compound, space group, case, functional, result
Co3V in the L1_2 structure at vanadium richness 0, -, -, VASP (PBEsol), averaged surface energy 3.16 J m-2; spread in work function 422 meV; average surface stress 1.47 N/m
Cu2SrSe2, Pnma, -, r2SCAN, D_calc 6.06 g/cc; formation energy with respect to competing phases 35 meV/atom; cohesive energy 3.94 eV per atom
AgPdMg2, P4/mmm, (110) slab, r2SCAN+rVV10, surface energy γ 1.2 J m-2
ThSnTe3, Pnma, In on Sn's site, "the study of a defect (r2SCAN+rVV10, against HSE06's band edges)", mid-gap defect formation energy in the most favourable chemical-potential limit 0.38 eV; energy of the luminescence band maximum 0.83 eV; classical barrier for nonradiative carrier capture 0.71 eV
"NV⁻ + Si(side) in a diamond host with lattice strain (−1%, −1%, 0%) and isotopic fractions ¹³C = 0.56% and ²⁹Si = 10%", -, -, "Our DFT code (PBE, 216 sites) and PyCCE", isotropic part of the ¹³C hyperfine tensor at C1 140 MHz; number of nuclear memory qubits per defect 0.268; Ramsey decay time 3.21 µs; T2 (Hahn echo) 1.70 ms
CuTmEuS3, Cmcm, -, r2SCAN, mean atomic volume 21 Å^3/atom
ThOSe, P4/nmm, (001) slab, "HSE06, with the vacuum from r2SCAN+rVV10", HSE06 ionisation potential (IP) 6.44 eV; EA (HSE06) 4.87 eV
Ti6CrS8, Pm, -, r2SCAN, formation energy from the elements -1.5 eV per atom